DFT results

V4W2MnFe [Pmm2]; PBEsol; density of states within about 0.4 eV of the Fermi level: 0.746 states/eV per atom; spin polarisation near the Fermi level: 4.98 %; largest spin moment on one atom: 0.232 μB
Ru2BC [P-6m2], 1 + 1 superlattice; HSE06; density of states within about 0.4 eV of the Fermi level: 0.200 states/eV per atom
Pt2Co [I4/mmm]; HSE06; density of states within about 0.4 eV of the Fermi level: 0.331 states/eV per atom; spin polarisation near the Fermi level: -9.15 %; largest spin moment on one atom: 2.374 μB
TaNbRu2Co2Pt2 [Pmmm], SL with (m, n) = (2, 2); PBEsol; density of states within about 0.4 eV of the Fermi level: 0.802 states/eV per atom
Ta3W3Au2 [R32], 1 + 1 superlattice; SCAN; density of states within about 0.4 eV of the Fermi level: 1.002 states/eV per atom
Y2CrFeIn [Pmmm], SL with (m, n) = (1, 1); LDA; density of states within about 0.4 eV of the Fermi level: 0.974 states/eV per atom
TaNb2WGa2 [P4mm], 1 + 1 superlattice; OFR2; density of states within about 0.4 eV of the Fermi level: 0.661 states/eV per atom
RhAuCd4 [P4/mmm]; PBEsol; density of states within about 0.4 eV of the Fermi level: 0.353 states/eV per atom; highest zone-centre vibration of the computed cell: 187.5 cm⁻¹
La4GePTe2 [Cmmm]; MS-B86bl; density of states within about 0.4 eV of the Fermi level: 0.355 states/eV per atom
NbAg [Cmme]; LDA; density of states within about 0.4 eV of the Fermi level: 0.676 states/eV per atom
YbPdPtPb [P4/mmm], SL with (m, n) = (2, 2); rVV10+SOC; density of states within about 0.4 eV of the Fermi level: 2.863 states/eV per atom
SrZn2Bi2 [I4/mmm]; BLYP; density of states within about 0.4 eV of the Fermi level: 0.302 states/eV per atom